Computed values

r²SCAN+rVV10 predicts that technetium incorporated on the manganese sublattice (Tc(Mn)) in a sheet of Mn2NiO8 (1 in 6) has an energy of substitution of -1.39 eV.
HSE06 gives scandium incorporated on the titanium sublattice (Sc(Ti)) in ZrTiPd2Cu2Al2 [P-4m2] (1 in 4) an energy of substitution of -0.53 eV.
rMS-RPBEl predicts that N substituting for O (2-fold site) in GdSeO3Cl [Pnma] (1 in 12) (remark: doubtful: it includes the strain energy of another functional's geometry) has an energy of substitution of 4.61 eV.
PBEsol gives B substituting for N in Sr3MnN3 [P63/m] (1 in 12) an energy of substitution of 2.98 eV.
PET-OMat-S+D3(BJ) (machine-learned potential) gives rhodium incorporated on the magnesium sublattice (Rh(Mg)) (site 1 of 2) in Mg2SiO4 [P-3m1] (1 in 12) an energy of substitution of 6.54 eV.
r²SCAN predicts that silver incorporated on the tantalum sublattice (Ag(Ta)) in gamma-Ba4Ta2O9 [P6_3/m] (1 in 4) has an energy of substitution of 12.85 eV.
PBEsol predicts that Cd substituting for Au in Zr2PdAu [P4/mmm] (1 in 8) has an energy of substitution of 0.94 eV.
HSE06 gives bromine incorporated on the iodine sublattice (Br(I)) (site 1 of 2) in a sheet of ZrI2 (1 in 24) an energy of substitution of -0.51 eV.
PBEsol gives arsenic incorporated on the germanium sublattice (As(Ge)) in PtNi3GeSi3 [R3] (1 in 4) an energy of substitution of 0.48 eV.
HSE06 predicts that Cd substituting for Au in Ca2Pd3AuSi4 [P-4m2] (1 in 4) has an energy of substitution of 0.82 eV.
r²SCAN+SOC predicts that beryllium incorporated on the aluminum sublattice (Be(Al)) (next to 2 As and 2 Sb) in GaAl3As3Sb [Amm2] (1 in 12) has an energy of substitution of 0.88 eV.
HSE06 gives tellurium incorporated on the antimony sublattice (Te(Sb)) (site 2 of 2) in La4Sb3Bi [I4/mmm] (1 in 12) (remark: doubtful: it includes the strain energy of another functional's geometry) an energy of substitution of -1.11 eV.
r²SCAN gives gold incorporated on the rhodium sublattice (Au(Rh)) (site 1 of 3) in Sr2Rh4AgSb3 [P-4m2] (1 in 16) an energy of substitution of 0.94 eV.
BEEF-vdW predicts that Ta substituting for Sr in SrYZn2Ga2 [C2/m] (1 in 4) (remark: doubtful: it includes the strain energy of another functional's geometry) has an energy of substitution of 3.26 eV.
r²SCAN predicts that germanium incorporated on the aluminum sublattice (Ge(Al)) (site 1 of 2) in ordered In0.75Al0.25As [Pm] (1 in 4) (remark: doubtful) has an energy of substitution of 1.59 eV.
MACE-MPA-0 (machine-learned potential) predicts that In substituting for Si (site 1 of 5) in Sn3Si5Ge8 [P3m1] (1 in 15) has an energy of substitution of 0.44 eV.
SG4 predicts that platinum incorporated on the iridium sublattice (Pt(Ir)) (site 1 of 2) in Zr2MnIr2CuAl2 [P-4m2] (1 in 8) (remark: doubtful: it includes the strain energy of another functional's geometry) has an energy of substitution of -0.12 eV.
PET-OMAD-S (machine-learned potential) predicts that zirconium at a substitutional site (Zr(Y)) in alpha-Y (1 in 36) has an energy of substitution of 0.31 eV.
PBEsol predicts that Bi substituting for Zr in a sheet of ZrNbSe4 (1 in 6) has an energy of substitution of 3.95 eV.
PET-OMat-S (machine-learned potential) gives Ni substituting for Cu (site 1 of 2) in LaCu6In6 [C2/m] (1 in 12) an energy of substitution of -0.17 eV.
HSE06 gives palladium incorporated on the germanium sublattice (Pd(Ge)) in CuAl2-type FeGe2 (1 in 16) (remark: doubtful) an energy of substitution of -0.41 eV.
HSE06 predicts that iron incorporated on the cobalt sublattice (Fe(Co)) in CoC4N6 [Pnnm] (1 in 4) (remark: doubtful: it includes the strain energy of another functional's geometry) has an energy of substitution of 0.53 eV.
BEEF-vdW gives Sn substituting for Al (next to 4 As) in Ga5Al2As6Sb [R3m] (1 in 6) (remark: doubtful: it includes the strain energy of another functional's geometry) an energy of substitution of 1.37 eV.
PBEsol gives lutetium incorporated on the platinum sublattice (Lu(Pt)) in PtS [P4_2/mmc] (1 in 16) an energy of substitution of -2.40 eV.